Simulation summary

According to PBEsol+DMFT, the (101) surface of NdCoAsO (P4/nmm) (3.5 Å film) has a largest lasting moment of a d shell in the paramagnet of 0.189 μB, a largest instantaneous moment of a d shell of 1.420 μB and a mass enhancement of the quasiparticles of 1.514.

At the LDA level, Sn substituting for In in CoCuIn (Cmcm) (1 in 8) shows a density of states within about 0.4 eV of the Fermi level of 0.807 states/eV per atom, a net spin moment of the cell of 0.068 μB and a largest spin moment on one atom of 1.097 μB.

At the RS-DDH level, titanium-site antimony in Ba<sub>2</sub>TiO<sub>4</sub> (#14) (1 of 4 replaced) shows a calculated gap between filled and empty levels of 2.466 eV, a net spin moment of the cell of 1 μB and a largest spin moment on one atom of 0.258 μB.

At the PBEsol level, La<sub>4</sub>PdSeSO (#2) shows a volume of 23.7 Å³/atom.